SrYCr$_2$O$_8$ in I$\bar{4}$m2, Cr-site Mn (site 2 of 2), site fraction 1/6 by r2SCAN meta-GGA → a 7.314 Å, unit cell dimension c 6.303 Å, mean dopant-site bond length (CN = 4) 1.684 Å, relative variation of the volume per atom 0.151 %
TiSn$_2$S$_6$, 2D form by DFT (PBEsol) → electronic DOS in a window of about ±0.4 eV centered on the Fermi energy 0.262 states/eV per atom
Mg$_5$STe$_4$ in I$\bar{4}$m2, (100) facet, d$_{slab}$ = 4.5 Å by optB86b-vdW (remark: doubtful: the cells may differ in a second way, such as a distortion that only some of them made, so their differences needn't come from the stated change) → electron affinity χ 3.36 eV
Ta2W4Mo in Cm, (010) surface, 6.7 Å film by r2SCAN meta-GGA → work function φ 4.79 eV
Cu$_4$ZrS$_4$ in I$\bar{4}$2m, (001) facet, d$_{slab}$ = 16.0 Å by MS0 (remark: doubtful: it includes the strain energy of another functional's geometry) → specific surface energy 0.16 J/m^2
Ruddlesden–Popper Sr$_3$Ti$_2$O$_7$ in I4/mmm, Ti-site Bi, site fraction 1/8 by DFT (PBEsol) (remark: doubtful) → substitution energy 8.61 eV
C$_{16}$N$_8$H$_{48}$Br$_3$Cl in P1 by HLE16 → calculated E$_{gap}$ 6.39 eV
Co2Ni6SiGe3 in Pm by r2SCAN meta-GGA → a 5.026 Å, unit-cell parameter b 3.738 Å, unit cell dimension c 7.171 Å
YFe6Si6 in P6/mmm, (10-11) surface, 3.7 Å film by r2SCAN+rVV10 → electronic DOS in a window of about ±0.2 eV centered on the Fermi energy 0.414 states/eV per atom, spin polarisation near the Fermi level -17.10 %, largest local magnetic moment (spin contribution) 2.721 μ_B
La$_2$IrRhP$_2$O$_2$ in P$\bar{4}$m2 by HSE06 hybrid DFT → electronic DOS in a window of about ±0.4 eV centered on the Fermi energy 0.315 states/eV per atom
Co$_3$Zn$_2$Ge$_2$ in R$\bar{3}$m by HSE06 hybrid DFT → calculated E$_{gap}$ 0.00 eV
Ta$_2$NbIn$_2$Se$_6$ in R32, (10$\bar{1}$1) facet, d$_{slab}$ = 15.2 Å by r2SCAN meta-GGA → work function φ 4.28 eV
Fr$_2$RbLuF$_6$ in Fm$\bar{3}$m, (110) facet, d$_{slab}$ = 13.6 Å by DFT (PBEsol) → electron affinity χ 1.70 eV
Y$_2$Al in Pnma, (010) facet, d$_{slab}$ = 7.6 Å by DFT (PBEsol) → specific surface energy 1.24 J/m^2
Hf$_4$CuP in P4/mcc, (101) facet, d$_{slab}$ = 6.0 Å by DFT (PBEsol) → specific surface energy 2.08 J/m^2
Cu$_2$ZnGeTe$_4$ in I$\bar{4}$2m, Cu-site Ag, site fraction 1/8 by DFT-LDA (remark: doubtful: it includes the strain energy of another functional's geometry) → substitution energy 0.28 eV
Y$_2$ScAlO$_6$ in C2/m, O-site Cl (3-fold site), site fraction 1/36 by PBEsol0 → calculated maximum bandgap in the neighbourhood of the Fermi energy 4.598 eV, calculated electronic gap between occupied and empty levels 1.949 eV, total spin moment m$_s$ of the cell 1 μ_B, largest local magnetic moment (spin contribution) 0.099 μ_B
Ca$_2$Pt$_2$Ge in Fdd2, neutral Ge vacancy, 30-atom supercell, referenced to the pure elements by DFT (PBEsol) → E$_{form}$ 2.34 eV
PtPdSi in Pm by OFR2 → electronic DOS in a window of about ±0.4 eV centered on the Fermi energy 0.220 states/eV per atom
RuCo$_2$Ag in P3m1, (11$\bar{2}$0) facet, d$_{slab}$ = 6.6 Å by DFT-LDA (remark: doubtful: it includes the strain energy of another functional's geometry) → specific surface energy 2.65 J/m^2
PdV2Te6, Ir substituting for V in a sheet, 1 in 6 by DFT (PBEsol) (remark: doubtful: the cells may differ in a second way, such as a distortion that only some of them made, so their differences needn't come from the stated change) → a 3.575 Å, unit-cell parameter b 19.23 Å, thickness between the outermost atoms 4.054 Å, mean dopant-site bond length (CN = 6) 2.663 Å, relative variation of the area per atom 7.179 %
CaPtGe in P2$_1$/c, (001) facet, d$_{slab}$ = 3.5 Å by HSE06 hybrid DFT → work function φ 3.57 eV
V$_2$CrB$_6$ in P6/mmm, vanadium-site Nb, site fraction 1/12 by SevenNet-l3i5 (machine-learned potential) → substitution energy 0.54 eV
NbSi$_2$C$_3$ in Imm2, (100) facet, d$_{slab}$ = 9.4 Å by DFT (PBEsol) → specific surface energy 2.03 J/m^2